Crystal, Space group, System, Functional, Lattice thermal conductivity within one 100 nm grain (a) [W/(m K)], Lattice thermal conductivity within one 100 nm grain (b) [W/(m K)], Lattice thermal conductivity within one 100 nm grain (c) [W/(m K)]
BaSiTeO6, P312, at 300 K, r2SCAN, 7.5, 7.5, 3.1
OsYSr2O6, P21/c, at 600 K, r2SCAN, 1.7, 1.6, 1.7
GaCd2CuSe4, I-42m, at 300 K, r²SCAN+rVV10, 2.1, 2.1, 1.6
GaScZnO4, Imma, at 600 K, r2SCAN, 4.1, 4.5, 3.9